Calculated properties

- orthorhombic IrSi (Pnma, No. 62), interstitial iridium: r2SCAN + transition-state theory with r2SCAN vibrations (remark: this method missed its lab check on diffusion in compounds; the perfect crystal would probably distort at 0 K; the crystal distorts easily, so it may depend on the cell) log10(D_defect,b / cm² s⁻¹) at 300 °C -18.7
- orthorhombic TiSi2 (Fddd, No. 70), silicon vacancy, a < b < c axis setting: PBEsol + transition-state theory with r2SCAN vibrations (remark: the same calculation in r2SCAN missed its lab check on diffusion in compounds) log10 of the defect diffusion coefficient along the c axis in cm²/s at 300 °C -8.6